DFT results

According to PBEsol ΔSCF on r2SCAN+rVV10 geometries, a surface Hf atom (bonded to 6 O, and to P of the adsorbate; 1.1 Å below the adsorbate-free surface's top heavy atom) beside intact adsorbed PH3 on bare monoclinic HfO2(-111) (coverage 0.76 per nm²) (remark: its lab check passed, but had no case like this; less sure for a transition metal in a compound) has a Hf 4f7/2 chemical shift referenced to the substrate's own Hf 4f7/2 line of 0.19 eV.